First-principles data

Q: What does GGA-PBE give for Fe3Co in P4/mmm?
A: The crystallographic density Dx is 8.15 g/cc, the energy relative to competing phases is -1 meV per atom, the cohesive energy is 4.99 eV per atom and the DOS(EF) is 0.58 per eV per atom.

Task: estimate the r2SCAN+U result for TaMo2O6 in Pc.
Answer: crystallographic density Dx 7.29 g/cc

Q: What does r2SCAN meta-GGA give for Na3V4O8 in Pmm2?
A: The calculated band-gap energy is 0.0 eV.

Q: What does r2SCAN meta-GGA give for GdRu6P4 in P-6m2?
A: The G is 112 GPa and the E is 291 GPa.